{"formula": "In2PAs", "sg": "R3m, No. 160", "case": "(11-20) surface plane, 8.6-Å-thick slab", "xc": "PBEsol+D3(BJ)", "remark": "doubtful: it includes the strain energy of another functional's geometry", "E_surf [J/m^2]": 0.81}
{"formula": "Al5P2As3", "sg": "I-4m2, No. 119", "case": "(100) surface plane, 7.9-Å-thick slab", "xc": "r²SCAN+rVV10", "remark": "doubtful: it includes the strain energy of another functional's geometry", "E_surf [J/m^2]": 1.04}
{"formula": "LiAg", "sg": "P6_3/mmc, No. 194", "case": "(10-10) surface plane, 12.7-Å-thick slab", "xc": "PW91", "E_surf [J/m^2]": 0.76}
{"formula": "C40 NbSi2", "case": "(0001) surface plane, 10.9-Å-thick slab", "xc": "DFT (PBE)", "remark": "doubtful: it includes the strain energy of another functional's geometry", "E_surf [J/m^2]": 2.25}